Simulation summary

compound  space group  case  functional  remark  result
ZrC  Fm-3m  dissolved Co, rich limits set by the pure elements or spontaneous vacancies, ignoring other compounds  PBEsol on r²SCAN geometries  not checked against measurements  equilibrium activation energy for diffusion by the interstitial mechanism, relative to its most stable site (Zr-rich limit) 2.20 eV; equilibrium activation energy for diffusion by the interstitial mechanism, relative to its most stable site (C-rich limit) 1.87 eV
Ta2C (ditantalum carbide)  P-3m1  solute Pt atoms, element-rich limits at μ_i = μ_i(pure element) or where a vacancy formation energy reaches zero, other compounds neglected  r²SCAN  not checked against measurements; this route is in doubt  equilibrium activation energy for diffusion by the interstitial mechanism, relative to its most stable site (Ta-rich limit) 6.72 eV; equilibrium activation energy for diffusion by the interstitial mechanism, relative to its most stable site (C-rich limit) 7.81 eV
Ta4N5  I4/m  solute W atoms, element-rich limits at μ_i = μ_i(pure element) or where a vacancy formation energy reaches zero, other compounds neglected  RPBE on r²SCAN geometries  not checked against measurements  equilibrium activation energy for diffusion by the interstitial mechanism, relative to its most stable site (Ta-rich limit) 5.50 eV; equilibrium activation energy for diffusion by the interstitial mechanism, relative to its most stable site (N-rich limit) 7.27 eV
Ni3Si (trinickel silicide)  Pm-3m  solute W atoms, element-rich limits at μ_i = μ_i(pure element) or where a vacancy formation energy reaches zero, other compounds neglected  optB86b-vdW on r²SCAN geometries  not checked against measurements  equilibrium activation energy for diffusion by the interstitial mechanism, relative to its most stable site (Ni-rich limit) 6.46 eV; equilibrium activation energy for diffusion by the interstitial mechanism, relative to its most stable site (Si-rich limit) 5.03 eV
Mo2C  Pbcn  dissolved Mg, rich limits set by the pure elements or spontaneous vacancies, ignoring other compounds  PBEsol on r²SCAN geometries  not checked against measurements  equilibrium activation energy for diffusion by the interstitial mechanism, relative to its most stable site (Mo-rich limit) 5.70 eV; equilibrium activation energy for diffusion by the interstitial mechanism, relative to its most stable site (C-rich limit) 6.01 eV
NbN  P-6m2  dissolved Cr, rich limits set by the pure elements or spontaneous vacancies, ignoring other compounds  RPBE on r²SCAN geometries  not checked against measurements  equilibrium activation energy for diffusion by the interstitial mechanism, relative to its most stable site (Nb-rich limit) 8.26 eV; equilibrium activation energy for diffusion by the interstitial mechanism, relative to its most stable site (N-rich limit) 10.17 eV
HfB2 (hafnium diboride)  P6/mmm  solute Pt atoms, element-rich limits at μ_i = μ_i(pure element) or where a vacancy formation energy reaches zero, other compounds neglected  RPBE on r²SCAN geometries  not checked against measurements; may not be converged with the cell's size; this route is in doubt  equilibrium activation energy for diffusion by the interstitial mechanism, relative to its most stable site (Hf-rich limit) 10.01 eV; equilibrium activation energy for diffusion by the interstitial mechanism, relative to its most stable site (B-rich limit) 9.92 eV
Ti2N (dititanium nitride)  P4_2/mnm  solute V atoms, element-rich limits at μ_i = μ_i(pure element) or where a vacancy formation energy reaches zero, other compounds neglected  r²SCAN  not checked against measurements  equilibrium activation energy for diffusion by the interstitial mechanism, relative to its most stable site (Ti-rich limit) 4.44 eV; equilibrium activation energy for diffusion by the interstitial mechanism, relative to its most stable site (N-rich limit) 6.64 eV
ZrSi2 (zirconium disilicide)  Cmcm  solute Co atoms, element-rich limits at μ_i = μ_i(pure element) or where a vacancy formation energy reaches zero, other compounds neglected  RPBE on r²SCAN geometries  not checked against measurements  equilibrium activation energy for diffusion by the interstitial mechanism, relative to its most stable site (Zr-rich limit) 3.46 eV; equilibrium activation energy for diffusion by the interstitial mechanism, relative to its most stable site (Si-rich limit) 3.46 eV
W (wolfram)  Pm-3n  solute Pd atoms  r²SCAN  this method missed its lab check  equilibrium E_a for interstitial diffusion, from the ground-state site 7.38 eV
NiSi2  Fm-3m  dissolved Nb, rich limits set by the pure elements or spontaneous vacancies, ignoring other compounds  optB86b-vdW on r²SCAN geometries  not checked against measurements; this route is in doubt  equilibrium activation energy for diffusion by the interstitial mechanism, relative to its most stable site (Ni-rich limit) 5.00 eV; equilibrium activation energy for diffusion by the interstitial mechanism, relative to its most stable site (Si-rich limit) 5.00 eV
WN (tungsten mononitride)  Pm-3m  solute Ta atoms, element-rich limits at μ_i = μ_i(pure element) or where a vacancy formation energy reaches zero, other compounds neglected  RPBE on r²SCAN geometries  not checked against measurements  equilibrium activation energy for diffusion by the interstitial mechanism, relative to its most stable site (W-rich limit) 7.92 eV; equilibrium activation energy for diffusion by the interstitial mechanism, relative to its most stable site (N-rich limit) 8.40 eV
NbSi2 (niobium disilicide)  P6_222  solute Os atoms, element-rich limits at μ_i = μ_i(pure element) or where a vacancy formation energy reaches zero, other compounds neglected  r²SCAN  not checked against measurements  equilibrium activation energy for diffusion by the interstitial mechanism, relative to its most stable site (Nb-rich limit) 3.50 eV; equilibrium activation energy for diffusion by the interstitial mechanism, relative to its most stable site (Si-rich limit) 5.10 eV
WC  P-6m2  dissolved Ti, rich limits set by the pure elements or spontaneous vacancies, ignoring other compounds  PBEsol on r²SCAN geometries  not checked against measurements  equilibrium activation energy for diffusion by the interstitial mechanism, relative to its most stable site (W-rich limit) 10.74 eV; equilibrium activation energy for diffusion by the interstitial mechanism, relative to its most stable site (C-rich limit) 11.23 eV
RhSi (rhodium monosilicide)  Pnma  solute Na atoms, element-rich limits at μ_i = μ_i(pure element) or where a vacancy formation energy reaches zero, other compounds neglected  optB86b-vdW on r²SCAN geometries  not checked against measurements  equilibrium activation energy for diffusion by the interstitial mechanism, relative to its most stable site (Rh-rich limit) 3.65 eV; equilibrium activation energy for diffusion by the interstitial mechanism, relative to its most stable site (Si-rich limit) 3.45 eV
MoC  P-6m2  dissolved Ga, rich limits set by the pure elements or spontaneous vacancies, ignoring other compounds  RPBE on r²SCAN geometries  not checked against measurements  equilibrium activation energy for diffusion by the interstitial mechanism, relative to its most stable site (Mo-rich limit) 4.22 eV; equilibrium activation energy for diffusion by the interstitial mechanism, relative to its most stable site (C-rich limit) 4.59 eV
ZrN (zirconium(III) nitride)  Fm-3m  solute Sb atoms, element-rich limits at μ_i = μ_i(pure element) or where a vacancy formation energy reaches zero, other compounds neglected  PBEsol on r²SCAN geometries  not checked against measurements  equilibrium activation energy for diffusion by the interstitial mechanism, relative to its most stable site (Zr-rich limit) 9.13 eV; equilibrium activation energy for diffusion by the interstitial mechanism, relative to its most stable site (N-rich limit) 11.71 eV
Mo3Si  Pm-3n  dissolved Rh, rich limits set by the pure elements or spontaneous vacancies, ignoring other compounds  r²SCAN  not checked against measurements  equilibrium activation energy for diffusion by the interstitial mechanism, relative to its most stable site (Mo-rich limit) 6.92 eV; equilibrium activation energy for diffusion by the interstitial mechanism, relative to its most stable site (Si-rich limit) 6.66 eV
HfN (hafnium(III) nitride)  Fm-3m  solute Rh atoms, element-rich limits at μ_i = μ_i(pure element) or where a vacancy formation energy reaches zero, other compounds neglected  RPBE on r²SCAN geometries  not checked against measurements  equilibrium activation energy for diffusion by the interstitial mechanism, relative to its most stable site (Hf-rich limit) 5.93 eV; equilibrium activation energy for diffusion by the interstitial mechanism, relative to its most stable site (N-rich limit) 6.51 eV
RuSi (ruthenium monosilicide)  Pm-3m  solute Fe atoms, element-rich limits at μ_i = μ_i(pure element) or where a vacancy formation energy reaches zero, other compounds neglected  r²SCAN  not checked against measurements  equilibrium activation energy for diffusion by the interstitial mechanism, relative to its most stable site (Ru-rich limit) 6.47 eV; equilibrium activation energy for diffusion by the interstitial mechanism, relative to its most stable site (Si-rich limit) 6.74 eV
TiSi (titanium monosilicide)  Pnma  solute Nb atoms, element-rich limits at μ_i = μ_i(pure element) or where a vacancy formation energy reaches zero, other compounds neglected  r²SCAN  not checked against measurements; this route is in doubt  equilibrium activation energy for diffusion by the interstitial mechanism, relative to its most stable site (Ti-rich limit) 6.65 eV; equilibrium activation energy for diffusion by the interstitial mechanism, relative to its most stable site (Si-rich limit) 8.26 eV
MoP (molybdenum monophosphide)  P-6m2  solute Li atoms, element-rich limits at μ_i = μ_i(pure element) or where a vacancy formation energy reaches zero, other compounds neglected  optB86b-vdW on r²SCAN geometries  not checked against measurements  equilibrium activation energy for diffusion by the interstitial mechanism, relative to its most stable site (Mo-rich limit) 2.88 eV; equilibrium activation energy for diffusion by the interstitial mechanism, relative to its most stable site (P-rich limit) 4.25 eV
TiSi2 (titanium disilicide)  Fddd  solute Be atoms, element-rich limits at μ_i = μ_i(pure element) or where a vacancy formation energy reaches zero, other compounds neglected  RPBE on r²SCAN geometries  not checked against measurements  equilibrium activation energy for diffusion by the interstitial mechanism, relative to its most stable site (Ti-rich limit) 1.98 eV; equilibrium activation energy for diffusion by the interstitial mechanism, relative to its most stable site (Si-rich limit) 1.33 eV
MoN (molybdenum mononitride)  Pnma  solute Na atoms, element-rich limits at μ_i = μ_i(pure element) or where a vacancy formation energy reaches zero, other compounds neglected  optB86b-vdW on r²SCAN geometries  not checked against measurements; the perfect host can distort, which makes this less sure; this route is in doubt  equilibrium activation energy for diffusion by the interstitial mechanism, relative to its most stable site (Mo-rich limit) 9.13 eV; equilibrium activation energy for diffusion by the interstitial mechanism, relative to its most stable site (N-rich limit) 10.21 eV
Nb2N (niobium subnitride)  P-31m  solute Be atoms, element-rich limits at μ_i = μ_i(pure element) or where a vacancy formation energy reaches zero, other compounds neglected  r²SCAN  not checked against measurements  equilibrium activation energy for diffusion by the interstitial mechanism, relative to its most stable site (Nb-rich limit) 3.25 eV; equilibrium activation energy for diffusion by the interstitial mechanism, relative to its most stable site (N-rich limit) 3.26 eV
MoSi2 (moly disilicide)  I4/mmm  solute Ga atoms, element-rich limits at μ_i = μ_i(pure element) or where a vacancy formation energy reaches zero, other compounds neglected  r²SCAN  not checked against measurements; may not be converged with the cell's size; this route is in doubt  equilibrium activation energy for diffusion by the interstitial mechanism, relative to its most stable site (Mo-rich limit) 6.17 eV; equilibrium activation energy for diffusion by the interstitial mechanism, relative to its most stable site (Si-rich limit) 5.46 eV
Hf (hafnium metal)  P6_3/mmc  solute Si atoms  RPBE on r²SCAN geometries  the same calculation in r2SCAN missed its lab check  equilibrium E_a for interstitial diffusion, from the ground-state site 2.28 eV
Ni2Si (dinickel silicide)  Pnma  solute Mg atoms, element-rich limits at μ_i = μ_i(pure element) or where a vacancy formation energy reaches zero, other compounds neglected  optB86b-vdW on r²SCAN geometries  not checked against measurements; the whole cell distorts, so it may depend on the cell's size; this route is in doubt  equilibrium activation energy for diffusion by the interstitial mechanism, relative to its most stable site (Ni-rich limit) 5.45 eV; equilibrium activation energy for diffusion by the interstitial mechanism, relative to its most stable site (Si-rich limit) 4.49 eV
W2C (tungsten hemicarbide)  P-31m  solute Na atoms, element-rich limits at μ_i = μ_i(pure element) or where a vacancy formation energy reaches zero, other compounds neglected  RPBE on r²SCAN geometries  not checked against measurements  equilibrium activation energy for diffusion by the interstitial mechanism, relative to its most stable site (W-rich limit) 6.06 eV; equilibrium activation energy for diffusion by the interstitial mechanism, relative to its most stable site (C-rich limit) 6.12 eV